Calculated properties

CCSD(T)//ωB97X-D3(BJ) predicts that the electron-impact fragmentation of TiCl₃(OSiH₃) gas into the cation TiCl₂(OSiH₃)⁺ and the atomic anion Cl⁻ (remark: not checked against measurements; some of this molecule's thresholds have a large triples correction) has a thermochemical threshold Eth(0 K) of 8.77 eV.
hybrid DFT (HSE06) predicts that interstitial W in alpha-Al2O3 [R-3c] (charge +1, spin 1/2, about Ci symmetry, nucleus: W with 6 O at 2.13 to 2.15 Å and 2 Al at 2.28 Å, part of the defect and with the most spin) has a Voronoi atomic spin population ρ of 0.717 electrons, a spin-up minus spin-down s occupation in the atom's PAW sphere of 0.027 electrons, a p-orbital spin population in the atom's PAW sphere of 0.001 electrons and a d contribution to the site's PAW-sphere spin magnetisation of 0.675 electrons.
ωB97M-V without VV10//ωB97X-D3(BJ) predicts that gaseous RuCp(SiH3)(CO)2 (name: dicarbonyl(cyclopentadienyl)(silyl)ruthenium) has a permanent dipole moment of 4.12 D.
rev-vdW-DF2 predicts that the reaction CH3Cl* → CH3* + Cl* on Si-terminated ZrSi2(021) (axes c < a < b) has a transition-state C–Cl bond length for the bond being broken of 2.35 angstrom, a modulus of the imaginary harmonic frequency of the transition structure on a rigid slab of 318 1/cm, a net Bader charge of the adsorbate at the transition state of -0.46 e and a zero-point energy correction to the forward activation energy of -0.11 eV.
ωB97M-V/SMD//B3LYP-D4 predicts that the aqueous cleavage of the Si-Cl bond of SiH3-Cl by water (helped by HF) (3 further explicit waters, etchant at 1 mol/L, associative path) (remark: this method missed its lab check; no saddle was found, so a constrained structure stands in for it) has a first transition-state free energy referenced to the reactants at infinite separation (silicon–oxygen bond formation, 25 °C) of 28.2 kJ mol⁻¹.
DFT (r2SCAN) gives C on Ge's site next to interstitial H in diamond-cubic Ge [Fd-3m] (at the measured lattice, charge -1) (remark: such values missed their lab check; one k-point can split like atoms by about 0.3 eV) an initial-state contribution to the Ge 2p XPS binding-energy shift from the pristine crystal, averaged over 3 atoms 2.1 Å from the defect centre of 0.08 eV, an initial-state Ge 2p core-level binding-energy shift relative to the perfect crystal (single atom 3.2 Å from the defect center, lower value of the 2 inequivalent sites at that distance) of -0.96 eV, a mean Ge 2p BE shift vs. defect-free bulk in the initial-state approximation (3 atoms 3.2 Å from the defect centre, higher-valued of 2 groups at this distance) of -0.28 eV, an initial-state contribution to the Ge 2p XPS binding-energy shift from the pristine crystal, averaged over 3 atoms 3.8 Å from the defect centre of -0.19 eV, an initial-state contribution to the Ge 2p XPS binding-energy shift from the pristine crystal, averaged over 4 atoms 4.0 Å from the defect centre of -0.08 eV and an initial-state contribution to the Ge 2p XPS binding-energy shift from the pristine crystal, averaged over 3 atoms 4.9 Å from the defect centre of -0.44 eV.
r2SCAN+rVV10 gives Au on In's site in zinc-blende InAs [F-43m] a distance between Au and its nearest neighbor As in the -1 charge state of 2.51 angstrom and a distance of the Au atom from the lattice site, charge -1 of 0.01 angstrom.
HSE06 on r2SCAN geometries predicts that an O atom (bonded to 3 In; 3.05 Å from the defect) at interstitial H (charge +1; as a hydroxyl; nearest metals Zn at 2.4 Å, Ga at 2.5 Å, Ga at 2.6 Å, In at 2.8 Å and In at 3.0 Å) in low-density a-InGaZnO₄ (ρ = 4.75 g/cm³) (remark: such values missed their lab check; a learned potential made the glass; includes a lasting rearrangement of the glass) has a ¹⁷O NMR quadrupolar coupling parameter C_Q of 5.89 MHz.
DFT (r2SCAN) predicts that an O atom (bonded to 2 In, 1 Ga and 1 Zn; 2.99 Å from the defect) at interstitial H (charge +1; as a hydroxyl; nearest metals Ga at 2.5 Å, Zn at 2.6 Å, In at 2.7 Å, Zn at 2.8 Å and In at 3.0 Å) in amorphous In-Ga-Zn-O (In:Ga:Zn = 2:1:1) (remark: not checked against measurements; a learned potential made the glass; includes a lasting rearrangement of the glass; without the cell's charged background, about 0.2 eV higher per unit of positive charge; with the core hole its sign may differ) has an initial-state O 1s core-level binding energy shift relative to the O average in the defect-free film of 0.49 eV and an initial-state O 1s core-level shift (CLS) from the same atom's binding energy in the pristine structure of 0.44 eV.
B2GP-PLYP-D3(BJ)//ωB97X-D3(BJ) predicts that the WOF₄⁻ + AsH₃ channel of dissociative attachment to WOF₄(AsH₃) in the gas phase (remark: not checked against measurements) has a thermochemical threshold Eth(0 K) of -1.80 eV.
DFT (r2SCAN) predicts that the F_O-Va_O associate in α-quartz germanium(IV) oxide [P3₁21] (in the most stable geometry along its diffusion pathway) (remark: a rival form or path lies close; not checked against measurements) has a relaxation volume in charge state +1 with the Fermi level at the valence band maximum of -10.2 Å3 and a relaxation volume ΔV_rel of the +1 charge state, Fermi energy at the conduction band edge of -3.6 Å3.
PBEsol on r2SCAN geometries predicts that Co substituting for Sc at the (111) superlattice intrinsic stacking fault (SISF) in scandium trialuminide [Pm3̄m] (rigid-body shift (1/3)[1̄1̄2]) (remark: not checked against measurements; the reference site may not be converged; the guest's magnetic state differs between sites; a lower structure may be missing; this method finds another magnetic state) has an E_seg at the site nearest the fault plane, negative for binding of -0.381 eV.
r2SCAN+rVV10 gives the reaction O-H* + Hf(MeCp)2Me2 → O-Hf(MeCp)2Me* + CH4 (Hf(MeCp)2Me2 = dimethylbis(methylcyclopentadienyl)hafnium) on amorphous HfO₂ film surface with an areal OH density of 6.7/nm² (1.19 nm² supercell) (remark: this method missed its lab check on barriers; a higher saddle may lie on the way; an approximate top, which may be no true saddle; one patch of a glass that a learned potential made) an energy of the transition state with respect to the separated reactants of -0.52 eV.
DFT-PBEsol gives perovskite SrTiO₃ with 1 Ga and 1 Nb both substituting for Ti per 8 formula units (most stable configuration found, fully relaxed, P1 symmetry, pseudocubic a ≤ b ≤ c) (remark: not checked against measurements) a length of lattice vector a of 3.894 angstrom, a cell length b of 3.894 angstrom, a c lattice parameter of 3.921 angstrom, a cell volume per formula unit of 59.45 Å3 and a mean angle subtended at a shared anion by adjacent octahedral cations of 170.5 °.
DFT (r2SCAN) gives Ptᵢ in alpha-quartz silicon(IV) oxide (net magnetization 1 μB (q = -1), 0 μB (q = -2), metastable geometry for q = -2) (remark: one charge is never the lowest (negative U); such values missed their lab check) a free-to-bound emission linewidth at 0 K (hole capture in charge state -2) of 0.53 eV.
r2SCAN ΔSCF on r2SCAN+rVV10 geometries predicts that a surface As atom (bonded to 3 Ga, and to Hf of the adsorbate; 0.2 Å below the adsorbate-free surface's top heavy atom; one of 2 alike) beside intact adsorbed HfCl4 on clean GaAs(110) slab (coverage = 0.74/nm2) (remark: its lab check passed, but had no case like this) has an As 3d5/2 binding energy shift relative to the substrate peak of -0.11 eV, an initial-state contribution to the As 3d5/2 core-level shift relative to the substrate peak of -0.24 eV and a final-state contribution to the As 3d5/2 core-level shift relative to the substrate peak of 0.13 eV.
hybrid DFT (HSE06) gives Li_Al in wurtzite aluminium nitride a distance between Li and its nearest neighbor N in the +4 charge state of 1.89 angstrom, a distance of the Li atom from the lattice site, charge +4 of 1.40 angstrom, a distance between Li and its nearest neighbor N in the 0 charge state of 1.88 angstrom, a distance of the Li atom from the lattice site, charge 0 of 0.20 angstrom, a distance between Li and its nearest neighbor N in the -1 charge state of 1.95 angstrom and a distance of the Li atom from the lattice site, charge -1 of 0.17 angstrom.
PBEsol on rescaled r2SCAN geometries predicts that a free-standing 1.17 nm thick (001) film of TaAs [I41md] (8 atomic layers, unlike faces with the top one Ta-terminated, 300 K, current along the less conductive in-plane <100> axis) (remark: not checked against measurements; a lower magnetic state may have been missed) has a G_ball/W of 5.66 G₀/nm, a ballistic Landauer conductance per cross-sectional area G/A of 0.377 ×10¹⁵ S/m², a bulk-normalized ballistic conductance per area of 9.29, an electrical conductivity normalized to the bulk value for the same constant relaxation time of 5.66 and a relative contribution of the majority spin channel to the total ballistic conductance of 57 %.
r2SCAN on PBEsol geometries predicts that randomly distributed Si vacancies in niobium disilicide [P6₂22] (concentration 18% on the silicon sublattice, 12.2 per 100 sites overall) (remark: many defects may have changed form on relaxing; not fully relaxed) has a DOS at EF of 0.43 states/(eV atom).
ωB97M-V/SMD//B3LYP-D4 predicts that the fifth transition state in the aqueous cleavage of the Si-N bond of Si(NH2)2F-NH2 (a cluster model of silicon nitride) by H3PO4 (3 further explicit waters, etchant at 1 mol/L, associative path; at this point: 3 H transfers) has a Wiberg bond index (WBI) for the Si-N bond to the departing group of 0.47, a net atomic charge of the silicon centre from intrinsic atomic orbitals of 1.83 e and an intrinsic atomic orbital (IAO) charge of the departing nitrogen of -0.76 e.
a collision-limit estimate on ωB97M(2)//PBE0-D3(BJ) gives the gas-phase reaction La(iPrCp)3 → La(iPrCp)2 + iPrCp (remark: not checked against measurements) a log10(k∞,max/s⁻¹) at 200 °C of -26.5, a log10(k∞,max/s⁻¹) at 300 °C of -18.1 and a log10(k∞,max/s⁻¹) at 400 °C of -12.2.
r2SCAN+rVV10 predicts that NH₃ adsorbed on GaN(101̄0), with one F on each top Ga and one H on each top N (1.01 intact molecules per nm²) (remark: not checked against measurements) has an adsorption energy (negative if bound) of -0.71 eV.
r2SCAN+rVV10 predicts that the band of the Ge-Cl stretch of Cl bonded to Ge (one mode per cell) at the reacting site before the step Cl* + H* → HCl(g) (at neighbouring atoms of two dimers in one row (Ge-Cl and Ge-H)) on Si(001)-2×1 without spectator adsorbates (cell area 2.4 nm²) has a d_avg of the bonds involved in the stretching mode of 2.202 angstrom and a bond-parallel Cartesian force constant k∥ between the two bonded atoms of 10.7 eV/Å².
LDA on r2SCAN+rVV10 geometries gives a free-standing (011) slab of polar orthorhombic (Pca21) ZrO₂ with 8 cation layers (P along c, adsorption of 1 OH⁻ on the P+ surface and 1 H⁺ on the P− surface per 38 Å²) (remark: not checked against measurements) a γ_surf (mean of both faces, relative to the crystal and free H2O at 0 K) of 1.21 J/m², a formation energy relative to monoclinic P21/c bulk and gas-phase H₂O at 0 K of 397.3 meV per cation and a parent-crystal ΔE vs. bulk monoclinic (P21/c) of 40.1 meV per cation.